Computed values

[DFT-PBEsol] ordered CdSe0.5S0.5 in P-4m2: single-crystal elastic constant C33 = 68.54 GPa, single-crystal elastic constant C44 = 23.49 GPa, Poisson's ratio (Voigt–Reuss–Hill average) = 0.369, longitudinal acoustic velocity (polycrystalline average) = 3.853 km/s, S-wave velocity of the polycrystalline material = 1.756 km/s, θ_D from elastic constants = 197.8 K
[DFT-PBEsol] ordered SnCd0.5Zn0.5O2 in P4/mmm: single-crystal elastic constant C33 = 192.7 GPa, single-crystal elastic constant C44 = 34.20 GPa, Poisson's ratio (Voigt–Reuss–Hill average) = 0.370, longitudinal acoustic velocity (polycrystalline average) = 4.912 km/s, S-wave velocity of the polycrystalline material = 2.231 km/s, θ_D from elastic constants = 311.8 K
[rVV10] ordered Ge0.5Si0.5CrSe3 in R3: single-crystal elastic constant C33 = 37.64 GPa, single-crystal elastic constant C44 = 8.02 GPa, maximum site-projected spin moment = 2.842 μB, Poisson's ratio (Voigt–Reuss–Hill average) = 0.277
[PBE+D3] gray selenium (Se): single-crystal elastic constant C33 = 87.08 GPa, single-crystal elastic constant C44 = 26.29 GPa, Poisson's ratio (Voigt–Reuss–Hill average) = 0.214 [measured: C33 74.1 GPa (hexagonal, single crystal, 300 K), C44 14.9 GPa (hexagonal, single crystal, 300 K), Poisson's ratio 0.27 (trigonal, isotropic value calculated from elastic data)]